DFT results

r²SCAN+rVV10 on rev-vdW-DF2 geometries gives an ordered monolayer of the phosphonic acid C8H19O3P (R-PO(OH)2 → RPO3* + H2, R = octyl) on pristine Cu(100) (remark: not checked against measurements; a small difference, which magnifies errors) an incremental reaction energy per added molecule (3.94 → 4.51 nm⁻², negative if exothermic) of 0.0 eV and an incremental reaction energy per added molecule (4.51 → 5.26 nm⁻², negative if exothermic) of 2.5 eV.

r²SCAN+rVV10 on rev-vdW-DF2 geometries gives an ordered monolayer of the carboxylic acid C7H6O2 (R-COOH → RCOO* + ½ H2, R = phenyl) on pristine W(110) (remark: not checked against measurements; a small difference, which magnifies errors; at one density or more, a carboxylate has bent over, and binds through its carbon too) an incremental reaction energy per added molecule (3.54 → 4.04 nm⁻², negative if exothermic) of -2.2 eV.

rev-vdW-DF2//r²SCAN+rVV10 predicts that an inhibitor layer of (dimethylamino)dimethyl(octyl)silane (bound by SiMe2(nOct)(NMe2) + H* → SiC10H23* + C2H7N) on amorphous Al2O3 with 7.2 OH per nm² (1.11 nm² cell) (remark: r2SCAN+rVV10 missed its lab check on layers' densities and losses; one patch of a glass that a learned potential made; the slab has a lower form) has a reaction energy per added molecule from 0 to 0.9 per nm² of -1.49 eV, a reaction energy per added molecule from 0.9 to 1.8 per nm² of -1.06 eV, a reaction energy per added molecule from 1.8 to 2.7 per nm² of -1.16 eV and a reaction energy per added molecule from 2.7 to 3.6 per nm² of -0.57 eV.

r²SCAN+rVV10 on rev-vdW-DF2 geometries predicts that an ordered monolayer of the alcohol C12H26O (R-OH → RO* + H*, R = dodecyl, H* on a surface anion) on bare (001) surface of the monoclinic polymorph of HfO2 (remark: not checked against measurements; a small difference, which magnifies errors; at one density or more, includes a rearrangement of the surface) has an incremental reaction energy per added molecule (2.53 → 3.79 nm⁻², negative if exothermic) of -3.3 eV.

ωB97M-V//r²SCAN+rVV10 predicts that an inhibitor layer of 1,2,4-triazole (bound by triazole + OH* → C2H2N3* + H2O) on amorphous SiO2 with 4.1 OH per nm² (1.45 nm² cell) (remark: r2SCAN+rVV10 missed its lab check on layers' densities and losses; one patch of a glass that a learned potential made; the full layer is unfavourable at 200 °C and 100 Pa; the slab has a lower form; this layer may not form) has a reaction energy per added molecule from 2.8 to 3.4 per nm² of 0.53 eV and a reaction energy per added molecule from 3.4 to 4.1 per nm² of 1.40 eV.

BEEF-vdW on rev-vdW-DF2 geometries gives an ordered monolayer of the phosphonic acid C8H19O3P (R-PO(OH)2 → RPO3H* + ½ H2, R = octyl) on pristine Mo(110) (remark: not checked against measurements; a small difference, which magnifies errors) an incremental reaction energy per added molecule (3.58 → 4.09 nm⁻², negative if exothermic) of -2.1 eV and an incremental reaction energy per added molecule (4.09 → 4.77 nm⁻², negative if exothermic) of -3.1 eV.